Calculated properties

Crystal  Symmetry  Method  Result
Cl2F2KSc  No. 123  DFT-r2SCAN  me* (∥ ab) 1.7 m₀; electron m* (∥ c) 20 m₀
FrNiCoF6  Imma  r²SCAN+U  me*[100] 3.1 m₀
Tl2HgPuSe4  P2/m  r²SCAN+rVV10  electron effective mass at 7° from the c axis 3.9 m₀; me* (7° from a*) 17 m₀; electron effective mass along [010] 24 m₀
AgTaO3  R-3c  DFT-r2SCAN  me* (∥ ab) 0.51 m₀; electron m* (∥ c) 0.47 m₀